Computed values

| compound | space group | theory | remark | net magnetic moment μ [μB per atom] |
|---|---|---|---|---|
| RbTa$_8$B$_2$Te$_8$ | Pmn2$_1$ | r2SCAN | - | 0.00 |
| Cs$_2$RbLuH$_6$ | I4/m | r2SCAN | - | 0.00 |
| Mg7Hg24MoNSe31 | R3m | r2SCAN+rVV10 | the magnetic order is undecided | 0.00 |
| Y$_3$NiSb$_3$ | P3m1 | r2SCAN | - | 0.00 |
| Ag$_3$Au$_2$Zn$_2$ | R$\bar{3}$m | r2SCAN | - | 0.00 |
| Mg$_2$Ru | P$\bar{6}$2m | r2SCAN | - | 0.00 |
| NiTi$_{11}$O$_{24}$ | C222 | r2SCAN+U | - | 0.00 |
| BaAgC$_4$ | P6/mmm | r2SCAN+rVV10 | - | 0.00 |
| Ca$_2$Hf$_3$O$_8$ | C2/m | r2SCAN | - | 0.00 |
| Sr$_2$NF | R$\bar{3}$m | r2SCAN+rVV10 | - | 0.00 |
| KTi2O3 | P-3m1 | PBEsol | - | 0.00 |
| Na$_3$Sc$_8$Zr$_3$S$_{16}$ | P6$_3$/mmc | r2SCAN | - | 0.00 |
| TiAl$_2$Ge | P4$_2$/mmc | r2SCAN | - | 0.00 |
| GaTiO3 | P1 | r2SCAN+U | - | 0.00 |
| NdSiTe | P4/nmm | r2SCAN+rVV10 | 4f moments left out | 0.00 |
| Sr$_4$Bi$_2$ScInO$_{12}$ | P$\bar{1}$ | r2SCAN+rVV10 | - | 0.00 |
| BiTaO$_4$ | Pbcn | r2SCAN | - | 0.00 |
| Ca$_6$ZnMnZr$_8$O$_{24}$ | R3 | r2SCAN | - | 0.00 |
| Y$_2$ScNi$_2$ | R$\bar{3}$ | r2SCAN | - | 0.00 |
| Ag$_2$InAlTe$_4$ | I$\bar{4}$ | r2SCAN+rVV10 | - | 0.00 |
| CuW$_2$N$_3$ | P6$_3$/mmc | r2SCAN | - | 0.00 |
| Hf$_6$BiN$_2$ | C222$_1$ | r2SCAN | - | 0.00 |
| BaCd$_2$Te$_3$ | Pmn2$_1$ | r2SCAN+rVV10 | - | 0.00 |
| Zr$_2$Ta | P$\bar{3}$m1 | r2SCAN | - | 0.00 |